Simulation summary

| crystal | symmetry | case | functional | energy to give off solid Sr [eV per Sr atom] | mass fraction released as Sr in the first step [%] |
|---|---|---|---|---|---|
| SrNi$_{2}$Ge | P6$_{3}$/mmc | species: Sr | DFT-r2SCAN | 0.57 | 21.0 |